Simulation summary

We ran r²SCAN on ZrAl2Si [No. 63] and found that its imaginary part of the dielectric constant due to interband transitions at 0.5 eV is 23, its imaginary part of the dielectric constant due to interband transitions at 0.75 eV is 24, its imaginary part of the dielectric constant due to interband transitions at 1 eV is 29, its imaginary part of the dielectric constant due to interband transitions at 1.25 eV is 35, its imaginary part of the dielectric constant due to interband transitions at 1.5 eV is 48 and its imaginary part of the dielectric constant due to interband transitions at 2 eV is 43.

When CuAl2S4 [I-42m] is calculated with r²SCAN, the unscreened Drude plasma energy is 1.71 eV, the lowest bare plasma energy over all polarisations is 1.04 eV, the energy of the lowest-lying plasmon is 1.05 eV, the width of the transparent region above the plasmon frequency is 0.00 eV, the solar absorptance αs (opaque) is 81 % and the T_lum (film thickness 10 nm) is 91 %.

When ScPSe3S [No. 2] is calculated with r²SCAN+rVV10, the C24 is -1.0 GPa, the C25 is 0.2 GPa, the C26 is 3.3 GPa, the C34 is 3.4 GPa, the C35 is -0.5 GPa and the C36 is 1.5 GPa.

When C13H19ClO3 [P21] is calculated with r²SCAN+rVV10 shifted to the HSE06 gap, the long-wavelength refractive index is 1.62, the high-frequency dielectric constant is 2.61, the refractive index n (λ = 589 nm) is 1.63, the long-wavelength refractive-index anisotropy is 0.071, the birefringence at 589 nm is 0.076 and the Abbe number is 65.